Computed values

Q: What does r2SCAN+rVV10 shifted to the HSE06 gap give for BaKS4V (P2_1/m, #11)?
A: The refractive index at 589 nm (at 32° from c) is 2.44, the refractive index at 589 nm (at 14° from a) is 2.58 and the refractive index at 589 nm (along b) is 2.61.

Q: What does DFT (r2SCAN) give for Mo4Ti3V (Immm, #71)?
A: The electrons per atom (filled shells, Ti 3d) is 2.9, the band centre from the Fermi level (filled shells, Ti 3d) is -1.51 eV, the electrons per atom (filled shells, V 3d) is 3.9, the band centre from the Fermi level (filled shells, V 3d) is -1.53 eV, the electrons per atom (filled shells, Mo 4d) is 5.4 and the band centre from the Fermi level (filled shells, Mo 4d) is -2.08 eV.

Task: estimate the r2SCAN+rVV10 result for C3H3O3N2Br (P21/m).
Answer: gap slope with pressure -150 meV/GPa, calculated gap slope with log volume 1.81 eV, calculated least direct gap slope with log volume 1.81 eV and hydrostatic bulk modulus 12.0 GPa

Task: estimate the r2SCAN+rVV10 result for FGeSe (C2/m, #12).
Answer: mean Bader basin volume (Ge) 15.8 Å³, mean Bader basin volume (Se) 34.1 Å³ and mean Bader basin volume (F) 18.1 Å³

Task: estimate the hybrid DFT (HSE06) result for BeKSbSe3 (P2_1/m, #11).
Answer: calculated band gap 2.06 eV

Task: estimate the DFT (r2SCAN) result for Pt4Si4Sr (I4/m, #87).
Answer: states at Fermi level with spin-orbit coupling 0.19 per eV per atom

Q: What does DFT (r2SCAN) give for Fe4HfRh (F-43m, #216)?
A: The net moment is 1.76 μB per atom.

Task: estimate the hybrid DFT (HSE06) result for Fr2H3Rb (I4/mmm, #139).
Answer: calculated least direct gap 3.02 eV, calculated band gap with spin-orbit coupling 2.98 eV and calculated least direct gap with spin-orbit coupling 2.98 eV

Q: What does DFT (r2SCAN) give for CaZnSn (P63/mmc)?
A: The states at the Fermi level per eV per atom of its element (Ca 3d) is 0.13, the states at the Fermi level per eV per atom of its element (Zn 3d) is 0.002, the states at the Fermi level per eV per atom of its element (Sn 5s) is 0.005 and the states at the Fermi level per eV per atom of its element (Sn 5p) is 0.056.

Task: estimate the DFT (r2SCAN) result for P2Ti (P4/nmm, #129).
Answer: resistivity times mean free path along worst axis 53.0 ×10⁻¹⁶ Ω m²

Task: estimate the DFT (r2SCAN) result for GaLaPtZn2 (Imm2, #44).
Answer: elastic constant (C11) 128 GPa, elastic constant (C12) 62.4 GPa, elastic constant (C13) 92.0 GPa, elastic constant (C22) 130 GPa, elastic constant (C23) 81.4 GPa and elastic constant (C33) 119 GPa

Q: What does r2SCAN+U give for Br8PuTl2U (P2/m, #10)?
A: The energy above hull is 72 meV/atom and the density is 5.31 g/cm³.

Task: estimate the DFT (r2SCAN) result for Ca4In3 (R-3m, #166).
Answer: volume 31.9 Å³ per atom

Q: What does r2SCAN+rVV10 give for Rb3AuHCl (P21/m)?
A: The distance to the next valence band is 0.00 eV.

Task: estimate the DFT (r2SCAN) result for CuMgZr2 (P4mm, #99).
Answer: colour CIELAB (L*) 83, colour CIELAB (a*) 1, colour CIELAB (b*) 2 and colour CIELAB (C*) 2

Q: What does r2SCAN+rVV10 shifted to the HSE06 gap give for Cs3KNp2Se6 (C2/m, #12)?
A: The calculated onset above band gap is 0.16 eV, the onset of direct absorption at 10 per μm is 2.97 eV, the direct absorption at 589 nm is 3.3 per μm and the efficiency of an ideal solar cell 0.5 μm thick by direct absorption is 22.6 %.

Task: estimate the DFT (r2SCAN) result for Ti2CoNiPt2Zn2 (P-4m2).
Answer: largest spin moment within a sphere 1.63 μB

Task: estimate the DFT (r2SCAN) result for Sr3Au2Ga9 (Immm).
Answer: resistivity times mean free path along worst axis 25.1 ×10⁻¹⁶ Ω m²

Q: What does DFT (r2SCAN) give for B2O8Sr4 (P-1, #2)?
A: The bulk over shear modulus is 2.30, the longitudinal sound speed is 4.96 km/s, the transverse sound speed is 2.60 km/s, the mean sound speed is 2.91 km/s, the Debye temperature is 353 K and the minimum lattice thermal conductivity is 0.94 W/(m K).

Task: estimate the DFT (r2SCAN) result for Ge2IrNi9 (P4/mmm, #123).
Answer: states at the Fermi level per eV per atom of its element (Ni 3d) 0.92, states at the Fermi level per eV per atom of its element (Ir 5d) 1.08, states at the Fermi level per eV per atom of its element (Ge 4s) 0.041 and states at the Fermi level per eV per atom of its element (Ge 4p) 0.20

Task: estimate the DFT (r2SCAN) result for Ca3MgSr4 (P4/mmm, #123).
Answer: energy of formation 0.01 eV per atom

Task: estimate the DFT (r2SCAN) result for GaLa3Zn2 (P4/mmm, #123).
Answer: field gradient Vzz (Zn) 0.28 ×10²¹ V/m², field gradient's asymmetry (Zn) 0.00, quadrupole coupling size (Zn) 0.831 MHz, highest NQR line (Zn) 0.249 MHz, field gradient Vzz (Ga) -3.80 ×10²¹ V/m² and field gradient's asymmetry (Ga) 0.00

Task: estimate the DFT (r2SCAN) result for AlCuLaO5Sr (Pbcm, #57).
Answer: energy of formation -2.84 eV per atom

Task: estimate the DFT (r2SCAN) result for COY2 (C2/c, #15).
Answer: calculated band gap 0.00 eV